Computed values

| compound | case | functional | remark | initial-state energy, E_IS, with the lone neutral dangling bond and H2O in the gas phase as the energy zero [eV] | E_TS − E(DB⁰) − E(H2O, gas) [eV] |
|---|---|---|---|---|---|
| a Si dangling bond (backed by three O) near the interface of SiO2 on Si(001) (model 3) | 3.6 Å into the amorphous SiO2 from interface 2, total charge 0, reaction: Si• + H2O → Si-OH + H | r2SCAN meta-GGA | one path at one site in one model; the released atom ends up bonded, not free; not checked against measurements | -0.36 | 0.57 |